Relaxed structures from a DFT study of interstitial O near the interface of orthorhombic Hf0.5Zr0.5O2(100) on amorphous Al2O3

They can include metastable forms and reference structures, such as a clean host or a free molecule. Learned potentials proposed many of the starting structures, and made any amorphous part.

A periodic cell (Al54Hf25O182Zr25, charge -2), relaxed in r2SCAN:
286
Lattice="11.3069 0 0 0.0483 11.343 0 0 0 24.4208" pbc="T T T"
O 7.118 3.955 0.01
O 6.193 1.594 0.071
O 1.371 3.403 0.145
O 3.609 8.178 0.12
O 7.523 8.686 0.115
O 4.488 10.769 0.094
O 4.694 4.483 0.217
O 8.622 6.111 0.16
O 10.085 10.06 0.383
O 9.009 2.172 0.515
O 11.13 6.442 0.508
O 1.828 10.981 0.505
Zr 6.432 11.108 0.949
Zr 1.923 1.655 1.129
Zr 4.149 6.393 1.061
Zr 8.869 4.245 1.151
Zr 11.116 8.304 1.243
Hf 1.085 5.071 1.417
Hf 9.894 0.61 1.55
Hf 5.554 3.048 1.453
Hf 7.561 7.216 1.511
Hf 3.27 9.739 1.475
O 3.8 1.828 1.775
O 8.182 10.953 1.951
O 10.666 4.048 2.056
O 1.569 8.606 2.061
O 5.942 6.167 2.219
O 9.454 7.924 2.417
O 0.438 1.142 2.487
O 7.327 3.417 2.534
O 2.808 5.652 2.527
O 5.114 10.223 2.467
O 6.083 1.229 2.683
O 3.889 8.013 2.735
O 1.653 3.407 2.763
O 8.383 5.678 2.798
O 10.595 10.28 2.861
O 0.391 6.431 3.08
O 7.116 8.547 3.103
O 2.667 10.954 3.115
O 9.422 1.77 3.205
O 4.89 3.948 3.198
Zr 4.377 0.66 3.732
Zr 8.827 9.668 3.724
Zr 11.171 2.909 3.783
Zr 2.138 7.454 3.802
Zr 6.604 5.151 3.878
Hf 7.589 1.861 4.068
Hf 3.091 4.113 4.113
Hf 9.903 6.386 4.084
Hf 5.356 8.68 4.104
Hf 0.828 10.917 4.11
O 3.202 2.05 4.605
O 10.023 4.357 4.635
O 0.972 8.882 4.637
O 7.743 11.135 4.603
O 5.462 6.643 4.684
O 0.179 1.306 5.126
O 6.969 3.549 5.15
O 2.441 5.857 5.134
O 9.245 8.118 5.093
O 4.718 10.421 5.117
O 5.834 1.327 5.343
O 1.338 3.587 5.383
O 8.123 5.858 5.386
O 3.587 8.165 5.387
O 10.401 10.392 5.429
O 8.875 2.04 5.808
O 4.383 4.332 5.809
O 11.161 6.586 5.801
O 6.659 8.874 5.802
O 2.118 11.107 5.832
Zr 1.986 1.83 6.421
Zr 8.788 4.112 6.429
Zr 4.26 6.41 6.428
Zr 11.043 8.657 6.424
Zr 6.549 10.938 6.402
Hf 10.024 0.647 6.735
Hf 5.527 2.909 6.723
Hf 1.011 5.178 6.745
Hf 7.808 7.45 6.74
Hf 3.297 9.745 6.768
O 6.113 6.302 7.241
O 3.833 1.721 7.265
O 10.633 4.017 7.277
O 1.581 8.613 7.283
O 8.361 10.844 7.294
O 0.513 1.134 7.733
O 7.287 3.445 7.693
O 2.784 5.707 7.733
O 9.573 7.973 7.767
O 5.094 10.249 7.786
O 6.203 1.184 7.991
O 1.687 3.429 8.01
O 8.481 5.711 8.004
O 3.944 8.009 8.01
O 10.687 10.234 8.022
O 4.928 4.013 8.444
O 9.472 1.788 8.456
O 0.425 6.3 8.459
O 7.216 8.544 8.469
O 2.736 10.834 8.537
Zr 6.644 5.204 9.037
Zr 2.172 7.443 9.048
Zr 4.463 0.657 9.066
Zr 11.188 2.911 9.075
Zr 8.912 9.724 9.105
Hf 0.855 10.842 9.321
Hf 7.675 1.883 9.379
Hf 3.152 4.079 9.397
Hf 9.939 6.377 9.403
Hf 5.43 8.645 9.422
O 5.408 6.626 9.832
O 3.227 2.045 9.905
O 0.889 8.783 9.864
O 7.757 11.185 9.946
O 10.052 4.373 9.955
O 7.212 3.646 10.194
O 0.28 1.232 10.314
O 2.521 5.816 10.282
O 9.352 8.124 10.433
O 4.871 10.399 10.451
O 5.858 1.471 10.632
O 1.286 3.566 10.616
O 8.079 5.934 10.585
O 10.339 10.47 10.634
O 3.581 8.229 10.716
O 8.905 2 11.144
O 4.541 4.332 11.132
O 6.805 8.958 11.072
O 11.195 6.579 11.219
O 1.929 10.774 11.207
Zr 1.989 1.515 11.584
Zr 4.147 6.394 11.649
Zr 8.578 4.152 11.692
Zr 11.132 8.773 11.677
Zr 6.588 10.999 11.691
Hf 0.878 5.024 11.952
Hf 7.905 7.459 11.978
Hf 3.52 9.908 12.135
Hf 10.044 0.643 12.184
O 3.886 0.722 12.193
Hf 5.03 2.626 12.233
O 5.956 6.856 12.379
O 2.957 2.949 12.552
O 10.466 4.139 12.617
O 8.468 10.688 12.703
O 6.923 3.511 12.84
O 2.45 5.923 12.813
O 1.459 8.489 12.883
O 0.373 1.691 12.955
O 8.385 5.742 13.137
O 9.674 8.117 13.117
O 6.422 1.133 13.224
O 11.109 10.369 13.16
O 5.393 10.097 13.439
O 3.892 7.846 13.452
O 9.3 2.028 13.827
O 7.406 8.246 13.883
Al 10.851 3.012 13.956
Al 5.67 7.746 13.971
O 2.852 10.391 14
O 1.206 3.991 14.089
Al 2.18 7.193 14.082
Al 8.678 9.523 14.078
Al 7.611 2.542 14.18
Al 1.184 9.843 14.222
Al 2.743 3.093 14.263
O 4.433 3.644 14.339
O 0.247 6.417 14.539
Al 6.3 0.173 14.74
Al 7.642 5.627 14.716
Al 10.066 7.312 14.716
O 5.911 6.045 14.802
Al 4.205 9.898 15.078
Al 4.494 5.111 15.253
O 7.772 10.521 15.274
O 2.282 1.97 15.414
O 7.902 4.005 15.359
O 2.815 5.845 15.42
O 1.61 8.387 15.355
O 9.991 8.994 15.434
O 6.888 1.676 15.516
Al 0.753 5.014 15.485
O 10.628 3.892 15.629
O 5.267 8.476 15.555
O 0.742 10.9 15.675
O 8.852 6.506 15.754
O 5.038 11.285 15.868
Al 1.641 0.846 16.477
Al 9.165 3.938 16.621
O 3.222 9.908 16.611
Al 10.976 9.897 16.611
O 4.443 4.837 17.007
Al 2.189 8.616 17.003
Al 8.181 10.27 16.963
Al 6.106 8.12 17.053
Al 7.234 1.904 17.171
O 1.138 5.21 17.246
O 8.988 2.277 17.264
Al 2.914 5.651 17.438
O 7.847 8.59 17.356
O 6.6 6.431 17.466
O 9.792 10.87 17.465
Al 4.328 10.998 17.519
O 0.453 1.381 17.719
Al 8.511 6.829 17.659
O 7.28 0.232 17.805
O 2.777 0.662 17.844
O 3.061 7.357 17.826
Al 5.943 4.805 17.933
O 0.675 9.118 17.851
O 6.415 3.144 17.986
O 8.841 5.018 17.996
O 5.339 9.397 17.969
Al 10.088 1.204 18.128
O 10.285 7.072 18.283
Al 0.195 5.804 18.628
O 5.029 0.272 19.036
Al 1.615 1.068 19.154
O 3.064 5.318 19.297
Al 11.308 8.287 19.326
Al 6.863 0.058 19.505
O 1.169 6.953 19.535
Al 4.953 9.196 19.637
O 10.132 2.031 19.743
O 1.62 2.818 19.741
O 5.83 4.922 19.692
O 7.941 6.79 19.74
O 10.783 4.669 19.757
Al 3.022 7.204 19.766
O 3.177 9.181 19.85
Al 8.98 5.101 19.95
O 4.946 7.457 19.897
O 0.499 11.167 19.973
O 8.683 0.1 20.139
O 9.798 8.874 20.139
Al 3.002 3.857 20.233
O 4.399 2.812 20.318
O 8.088 3.65 20.334
Al 6.271 6.445 20.349
O 6.75 1.589 20.405
Al 11.318 3.135 20.39
Al 6.234 3.341 20.435
O 6.361 9.978 20.392
O 2.723 0.53 20.506
Al 4.405 1.062 20.462
Al 8.547 1.913 20.649
Al 2.016 10.227 20.747
Al 10.214 10.569 20.663
O 0.793 8.921 20.98
Al 8.877 7.67 21.145
O 9.299 5.964 21.562
O 3.014 7.155 21.818
O 2.475 4.273 21.93
O 4.963 0.289 21.987
O 0.164 2.719 22.104
O 6.4 6.254 22.085
O 7.733 8.694 22.051
Al 6.288 10.297 22.13
O 6.166 3.522 22.258
O 8.698 2.045 22.419
O 0.451 6.326 22.443
Al 0.26 8.087 22.417
O 2.757 10.084 22.419
O 10.293 10.547 22.418
Al 2.111 5.878 22.65
O 5.275 8.884 22.578
Al 3.568 8.54 22.812
Al 1.741 2.958 22.897
O 9.856 7.964 22.898
Al 3.605 0.123 23.128
Al 6.58 7.779 23.121
Al 7.222 2.5 23.34
Al 10.043 5.981 23.288
O 2.706 1.596 23.372
Al 10.151 2.447 23.43
Al 6.033 4.98 23.397
Al 8.843 9.571 23.41
O 7.423 10.864 23.387
O 10.024 4.209 23.762
O 0.816 8.915 23.832
Al 0.251 10.659 23.82
O 11.144 1.078 24.221
O 5.916 6.683 24.337
O 2.421 5.83 24.374

A periodic cell (Al54Hf25O182Zr25), relaxed in r2SCAN:
286
Lattice="11.3069 0 0 0.0483 11.343 0 0 0 24.4208" pbc="T T T"
O 7.111 3.951 0.023
O 6.195 1.591 0.077
O 3.614 8.18 0.113
O 7.518 8.696 0.12
O 4.487 10.772 0.094
O 1.381 3.404 0.157
O 4.693 4.478 0.216
O 8.617 6.117 0.153
O 10.08 10.077 0.379
O 9.004 2.176 0.515
O 11.127 6.448 0.512
O 1.816 10.982 0.521
Zr 6.426 11.094 0.936
Zr 1.909 1.647 1.132
Zr 8.863 4.248 1.14
Zr 4.139 6.385 1.05
Zr 11.1 8.318 1.229
Hf 1.073 5.066 1.413
Hf 9.878 0.613 1.546
Hf 5.541 3.038 1.451
Hf 7.546 7.21 1.502
Hf 3.254 9.731 1.46
O 3.788 1.818 1.792
O 8.17 10.944 1.963
O 10.649 4.044 2.071
O 1.551 8.594 2.062
O 5.927 6.16 2.225
O 9.441 7.917 2.414
O 0.415 1.134 2.494
O 2.795 5.637 2.525
O 5.093 10.21 2.469
O 7.308 3.408 2.555
O 6.067 1.214 2.695
O 3.868 7.996 2.728
O 1.632 3.392 2.775
O 8.367 5.667 2.791
O 10.581 10.263 2.854
O 0.374 6.406 3.095
O 7.095 8.534 3.106
O 2.647 10.938 3.121
O 9.394 1.753 3.222
O 4.874 3.93 3.213
Zr 4.352 0.643 3.72
Zr 8.804 9.661 3.704
Zr 11.144 2.894 3.779
Zr 2.115 7.431 3.785
Zr 6.588 5.128 3.863
Hf 7.557 1.844 4.073
Hf 3.07 4.086 4.108
Hf 9.879 6.37 4.067
Hf 5.328 8.659 4.084
Hf 0.804 10.902 4.094
O 3.169 2.021 4.618
O 0.944 8.864 4.64
O 7.711 11.117 4.618
O 9.996 4.339 4.658
O 5.436 6.615 4.693
O 0.145 1.282 5.131
O 2.411 5.826 5.131
O 9.214 8.097 5.088
O 4.686 10.395 5.121
O 6.934 3.534 5.194
O 5.803 1.307 5.374
O 1.306 3.556 5.399
O 8.089 5.836 5.379
O 3.553 8.132 5.378
O 10.359 10.376 5.422
O 8.835 2.025 5.831
O 4.344 4.289 5.837
O 11.126 6.568 5.805
O 6.621 8.853 5.802
O 2.083 11.084 5.835
Zr 1.952 1.793 6.407
Zr 8.74 4.09 6.418
Zr 4.227 6.368 6.405
Zr 11.009 8.637 6.393
Zr 6.511 10.906 6.391
Hf 9.979 0.621 6.72
Hf 0.96 5.148 6.719
Hf 7.77 7.428 6.709
Hf 3.264 9.707 6.736
Hf 5.496 2.879 6.754
O 3.792 1.708 7.288
O 10.579 3.987 7.294
O 6.082 6.265 7.25
O 1.539 8.589 7.287
O 8.324 10.815 7.3
O 0.455 1.111 7.738
O 2.731 5.659 7.721
O 7.265 3.416 7.793
O 9.531 7.953 7.765
O 5.055 10.204 7.797
O 1.606 3.39 8.041
O 8.449 5.683 7.992
O 3.902 7.96 7.996
O 10.664 10.202 8.018
O 6.149 1.159 8.056
O 0.373 6.294 8.449
O 7.174 8.518 8.448
O 9.393 1.759 8.485
O 4.891 3.998 8.48
O 2.697 10.812 8.503
Zr 6.619 5.177 9.021
Zr 2.116 7.407 9.011
Zr 4.391 0.593 9.063
Zr 11.096 2.872 9.051
Zr 8.871 9.71 9.073
Hf 3.078 4.059 9.343
Hf 0.826 10.828 9.293
Hf 7.601 1.862 9.446
Hf 9.886 6.395 9.358
Hf 5.386 8.591 9.379
O 5.366 6.562 9.821
O 3.222 2.011 9.923
O 0.938 8.821 9.922
O 10.032 4.367 9.979
O 7.737 11.169 9.961
O 0.188 1.199 10.304
O 2.412 5.773 10.254
O 6.942 3.593 10.402
O 9.312 8.121 10.429
O 4.771 10.333 10.506
O 8.056 5.892 10.557
O 10.343 10.444 10.612
O 1.292 3.509 10.698
O 3.528 8.106 10.669
O 5.78 1.333 10.767
O 6.804 8.883 10.992
O 8.898 2.037 11.165
O 4.314 4.325 11.168
O 11.12 6.611 11.19
O 2.148 10.941 11.19
Zr 1.877 1.586 11.517
Zr 4.099 6.339 11.644
Zr 8.629 4.17 11.677
Zr 11.073 8.774 11.67
Zr 6.562 10.797 11.683
Hf 0.822 5.076 11.902
Hf 7.913 7.424 11.98
Hf 5.333 2.882 12.109
Hf 3.423 9.588 12.126
Hf 10.035 0.618 12.168
O 5.926 6.855 12.346
O 8.57 10.562 12.647
O 3.379 2.128 12.689
O 10.462 4.136 12.653
O 2.364 5.969 12.75
O 1.539 8.565 12.796
O 0.401 1.663 12.934
O 7.083 3.414 12.979
O 8.337 5.722 13.113
O 11.168 10.387 13.114
O 9.716 8.071 13.16
O 5.258 9.874 13.199
O 6.94 0.824 13.253
O 5.489 1.198 13.434
O 3.848 7.756 13.452
O 7.408 8.279 13.834
O 9.44 1.975 13.913
O 1.362 3.913 13.92
Al 5.663 7.793 13.916
O 2.905 10.475 13.921
Al 10.966 2.996 13.952
O 4.4 3.919 14.07
Al 2.126 7.193 14.067
Al 8.708 9.506 14.105
Al 2.908 2.976 14.163
Al 1.232 9.947 14.205
Al 7.885 2.661 14.353
O 0.333 6.391 14.491
Al 7.704 5.718 14.76
O 5.963 6.107 14.809
Al 10.201 7.361 14.772
Al 6.415 0.322 14.929
Al 4.23 9.953 15.043
Al 4.491 5.219 15.202
O 1.597 8.454 15.299
O 7.819 10.547 15.302
O 8.095 4.111 15.403
Al 0.971 4.978 15.417
O 2.775 5.86 15.377
O 10.063 9.062 15.426
O 2.404 2.127 15.525
O 5.298 8.535 15.502
O 6.969 1.83 15.57
O 10.81 3.882 15.596
O 0.8 11.007 15.647
O 8.933 6.595 15.748
O 5.092 11.288 15.88
Al 1.695 0.945 16.496
O 3.246 9.929 16.553
Al 11.049 9.984 16.6
Al 9.366 3.992 16.651
O 4.464 4.883 16.948
Al 6.138 8.15 17.015
Al 2.22 8.634 16.968
Al 8.245 10.301 16.997
Al 7.33 1.993 17.248
O 1.182 5.224 17.233
O 9.083 2.336 17.283
O 6.654 6.458 17.436
O 7.878 8.626 17.354
Al 2.938 5.659 17.478
O 9.849 10.918 17.469
Al 4.345 10.985 17.529
O 0.501 1.435 17.734
Al 8.563 6.878 17.69
O 7.328 0.29 17.791
O 3.102 7.378 17.786
O 0.729 9.168 17.825
O 2.807 0.653 17.855
Al 5.946 4.861 17.923
O 5.353 9.404 17.947
O 6.446 3.212 17.999
O 8.97 5.07 17.993
Al 10.149 1.232 18.177
O 10.341 7.138 18.262
Al 0.229 5.842 18.608
O 5.066 0.276 19.031
Al 1.656 1.093 19.171
O 3.112 5.341 19.3
Al 0.047 8.331 19.313
Al 6.902 0.085 19.499
O 1.219 6.993 19.503
Al 4.995 9.22 19.63
O 5.85 4.962 19.685
O 7.983 6.814 19.722
O 10.18 2.078 19.771
O 1.664 2.843 19.754
O 10.844 4.716 19.773
Al 3.061 7.239 19.769
O 3.215 9.207 19.838
O 4.984 7.482 19.888
Al 9.036 5.127 19.961
O 0.53 11.191 19.965
O 8.733 0.14 20.102
O 9.832 8.9 20.136
Al 3.045 3.879 20.245
O 4.439 2.832 20.306
O 8.122 3.684 20.317
O 6.79 1.62 20.381
Al 0.064 3.18 20.41
Al 6.267 3.375 20.422
Al 6.309 6.473 20.352
O 6.414 9.995 20.375
O 2.763 0.549 20.514
Al 4.446 1.082 20.456
Al 8.584 1.95 20.652
Al 2.052 10.247 20.747
Al 10.247 10.594 20.663
O 0.825 8.944 20.975
Al 8.909 7.698 21.147
O 9.318 5.989 21.566
O 3.037 7.171 21.809
O 2.507 4.291 21.937
O 5.003 0.3 21.978
O 0.196 2.746 22.12
O 6.428 6.264 22.086
O 7.748 8.709 22.051
Al 6.323 10.298 22.118
O 6.196 3.532 22.252
O 8.716 2.062 22.421
O 0.466 6.349 22.439
Al 0.278 8.109 22.412
O 2.781 10.099 22.419
O 10.309 10.567 22.415
Al 2.125 5.898 22.644
O 5.295 8.896 22.568
Al 3.59 8.554 22.806
Al 1.776 2.975 22.909
O 9.872 7.986 22.902
Al 3.638 0.14 23.113
Al 6.592 7.784 23.122
Al 7.234 2.498 23.345
Al 10.058 5.998 23.291
O 2.726 1.601 23.385
Al 10.171 2.462 23.431
Al 6.044 4.983 23.394
Al 8.853 9.585 23.409
O 7.439 10.876 23.389
O 10.035 4.222 23.772
O 0.822 8.932 23.834
Al 0.255 10.675 23.82
O 11.15 1.093 24.232
O 5.915 6.685 24.337
O 2.415 5.834 24.374

A periodic cell (Al54Hf25O182Zr25), relaxed in r2SCAN:
286
Lattice="11.3069 0 0 0.0483 11.343 0 0 0 24.4208" pbc="T T T"
O 7.111 3.951 0.023
O 6.195 1.591 0.077
O 3.614 8.18 0.112
O 7.518 8.696 0.12
O 4.486 10.772 0.094
O 1.381 3.404 0.157
O 4.693 4.478 0.216
O 8.617 6.117 0.153
O 10.08 10.078 0.379
O 9.004 2.176 0.514
O 11.127 6.449 0.512
O 1.816 10.982 0.52
Zr 6.426 11.094 0.936
Zr 1.909 1.647 1.132
Zr 8.863 4.248 1.14
Zr 4.139 6.385 1.05
Zr 11.1 8.318 1.229
Hf 1.073 5.066 1.413
Hf 9.877 0.613 1.546
Hf 5.541 3.038 1.451
Hf 7.546 7.21 1.502
Hf 3.253 9.731 1.46
O 3.788 1.818 1.792
O 8.17 10.944 1.963
O 10.649 4.044 2.071
O 1.551 8.594 2.062
O 5.927 6.16 2.224
O 9.441 7.917 2.414
O 0.415 1.134 2.494
O 2.795 5.637 2.525
O 5.093 10.21 2.469
O 7.308 3.408 2.555
O 6.067 1.214 2.695
O 3.868 7.996 2.728
O 1.632 3.392 2.775
O 8.367 5.667 2.791
O 10.581 10.263 2.854
O 0.374 6.406 3.095
O 7.095 8.534 3.106
O 2.647 10.938 3.12
O 9.394 1.753 3.222
O 4.874 3.931 3.212
Zr 4.352 0.643 3.72
Zr 8.804 9.661 3.704
Zr 11.144 2.894 3.779
Zr 2.115 7.431 3.785
Zr 6.588 5.128 3.863
Hf 7.557 1.844 4.073
Hf 3.07 4.086 4.108
Hf 9.879 6.37 4.067
Hf 5.327 8.659 4.084
Hf 0.804 10.902 4.094
O 3.169 2.021 4.618
O 0.944 8.864 4.64
O 7.711 11.117 4.618
O 9.996 4.339 4.658
O 5.436 6.615 4.693
O 0.145 1.282 5.131
O 2.411 5.826 5.13
O 9.214 8.097 5.088
O 4.686 10.395 5.121
O 6.934 3.534 5.194
O 5.803 1.307 5.374
O 1.306 3.556 5.399
O 8.089 5.836 5.379
O 3.553 8.132 5.378
O 10.359 10.376 5.422
O 8.835 2.025 5.83
O 4.344 4.29 5.837
O 11.126 6.568 5.805
O 6.621 8.853 5.802
O 2.083 11.084 5.835
Zr 1.952 1.793 6.407
Zr 8.74 4.09 6.418
Zr 4.227 6.368 6.405
Zr 11.009 8.637 6.393
Zr 6.511 10.906 6.391
Hf 9.979 0.621 6.72
Hf 0.96 5.148 6.719
Hf 7.77 7.428 6.709
Hf 3.264 9.707 6.736
Hf 5.495 2.879 6.754
O 3.792 1.708 7.288
O 10.579 3.987 7.294
O 6.082 6.265 7.25
O 1.539 8.589 7.287
O 8.324 10.815 7.3
O 0.454 1.111 7.738
O 2.731 5.659 7.721
O 7.264 3.416 7.793
O 9.53 7.953 7.764
O 5.055 10.204 7.797
O 1.606 3.39 8.041
O 8.449 5.683 7.992
O 3.902 7.96 7.996
O 10.664 10.202 8.018
O 6.149 1.159 8.056
O 0.372 6.294 8.448
O 7.174 8.518 8.448
O 9.393 1.759 8.485
O 4.89 3.998 8.48
O 2.697 10.812 8.503
Zr 6.619 5.177 9.021
Zr 2.116 7.407 9.011
Zr 4.391 0.593 9.063
Zr 11.095 2.872 9.05
Zr 8.87 9.71 9.073
Hf 3.077 4.059 9.343
Hf 0.826 10.828 9.293
Hf 7.601 1.862 9.446
Hf 9.886 6.395 9.358
Hf 5.386 8.591 9.379
O 5.366 6.562 9.821
O 3.222 2.011 9.923
O 0.937 8.821 9.921
O 10.032 4.367 9.979
O 7.737 11.169 9.961
O 0.188 1.199 10.304
O 2.412 5.773 10.254
O 6.942 3.593 10.402
O 9.312 8.121 10.429
O 4.77 10.333 10.507
O 8.056 5.892 10.557
O 10.343 10.444 10.612
O 1.292 3.509 10.698
O 3.527 8.105 10.669
O 5.78 1.333 10.767
O 6.804 8.883 10.991
O 8.898 2.037 11.165
O 4.314 4.325 11.167
O 11.12 6.611 11.19
O 2.148 10.941 11.19
Zr 1.877 1.586 11.517
Zr 4.099 6.338 11.643
Zr 8.629 4.17 11.677
Zr 11.073 8.774 11.67
Zr 6.562 10.797 11.683
Hf 0.822 5.076 11.902
Hf 7.913 7.424 11.98
Hf 5.333 2.881 12.109
Hf 3.422 9.588 12.126
Hf 10.035 0.618 12.168
O 5.925 6.855 12.346
O 8.57 10.562 12.647
O 3.379 2.128 12.689
O 10.462 4.136 12.653
O 2.364 5.969 12.75
O 1.538 8.565 12.796
O 0.401 1.663 12.934
O 7.083 3.414 12.979
O 8.337 5.722 13.113
O 11.168 10.387 13.114
O 9.716 8.071 13.16
O 5.259 9.874 13.2
O 6.94 0.824 13.253
O 5.489 1.198 13.434
O 3.848 7.757 13.452
O 7.408 8.278 13.834
O 9.44 1.975 13.913
O 1.362 3.913 13.92
Al 5.663 7.794 13.915
O 2.905 10.475 13.921
Al 10.966 2.996 13.952
O 4.4 3.918 14.07
Al 2.126 7.193 14.067
Al 8.708 9.506 14.105
Al 2.908 2.975 14.163
Al 1.232 9.947 14.205
Al 7.885 2.661 14.353
O 0.333 6.39 14.491
Al 7.704 5.718 14.76
O 5.963 6.107 14.809
Al 10.201 7.36 14.772
Al 6.415 0.323 14.929
Al 4.23 9.953 15.042
Al 4.49 5.219 15.202
O 1.597 8.454 15.299
O 7.819 10.547 15.302
O 8.095 4.111 15.403
Al 0.971 4.978 15.417
O 2.775 5.86 15.377
O 10.063 9.062 15.426
O 2.404 2.127 15.525
O 5.298 8.534 15.503
O 6.969 1.83 15.569
O 10.81 3.882 15.596
O 0.8 11.007 15.646
O 8.933 6.595 15.748
O 5.092 11.289 15.88
Al 1.695 0.944 16.496
O 3.246 9.929 16.553
Al 11.049 9.984 16.6
Al 9.366 3.991 16.651
O 4.464 4.883 16.948
Al 6.138 8.15 17.015
Al 2.22 8.634 16.967
Al 8.245 10.301 16.997
Al 7.33 1.993 17.248
O 1.181 5.224 17.233
O 9.083 2.336 17.283
O 6.654 6.458 17.436
O 7.878 8.626 17.354
Al 2.938 5.659 17.478
O 9.849 10.917 17.469
Al 4.345 10.985 17.529
O 0.501 1.434 17.734
Al 8.564 6.878 17.69
O 7.328 0.29 17.791
O 3.102 7.378 17.786
O 0.729 9.168 17.824
O 2.807 0.652 17.855
Al 5.946 4.861 17.924
O 5.353 9.404 17.947
O 6.447 3.212 17.999
O 8.97 5.07 17.993
Al 10.148 1.231 18.178
O 10.341 7.138 18.262
Al 0.229 5.842 18.608
O 5.066 0.276 19.031
Al 1.656 1.093 19.172
O 3.112 5.341 19.3
Al 0.047 8.331 19.312
Al 6.902 0.086 19.499
O 1.219 6.993 19.503
Al 4.995 9.22 19.63
O 5.85 4.961 19.685
O 7.983 6.813 19.722
O 10.18 2.079 19.771
O 1.665 2.843 19.754
O 10.844 4.717 19.773
Al 3.061 7.239 19.769
O 3.215 9.207 19.839
O 4.984 7.482 19.888
Al 9.036 5.127 19.961
O 0.53 11.191 19.965
O 8.734 0.14 20.101
O 9.832 8.9 20.136
Al 3.045 3.879 20.245
O 4.439 2.832 20.306
O 8.122 3.684 20.317
O 6.79 1.62 20.381
Al 0.064 3.18 20.41
Al 6.267 3.375 20.422
Al 6.309 6.473 20.352
O 6.415 9.995 20.375
O 2.763 0.549 20.514
Al 4.446 1.082 20.456
Al 8.584 1.95 20.652
Al 2.052 10.247 20.747
Al 10.247 10.593 20.663
O 0.825 8.944 20.975
Al 8.909 7.698 21.147
O 9.318 5.989 21.567
O 3.037 7.171 21.809
O 2.507 4.292 21.937
O 5.003 0.3 21.978
O 0.196 2.746 22.12
O 6.428 6.264 22.086
O 7.748 8.709 22.051
Al 6.323 10.298 22.118
O 6.197 3.532 22.252
O 8.717 2.062 22.42
O 0.466 6.349 22.439
Al 0.277 8.11 22.412
O 2.781 10.099 22.419
O 10.309 10.568 22.415
Al 2.125 5.898 22.644
O 5.295 8.896 22.568
Al 3.59 8.554 22.806
Al 1.776 2.975 22.909
O 9.872 7.986 22.902
Al 3.638 0.14 23.113
Al 6.592 7.784 23.122
Al 7.235 2.498 23.345
Al 10.058 5.998 23.291
O 2.725 1.601 23.385
Al 10.171 2.462 23.431
Al 6.044 4.983 23.394
Al 8.853 9.585 23.409
O 7.439 10.876 23.389
O 10.035 4.222 23.773
O 0.822 8.932 23.835
Al 0.255 10.676 23.82
O 11.15 1.093 24.232
O 5.915 6.685 24.337
O 2.415 5.834 24.374
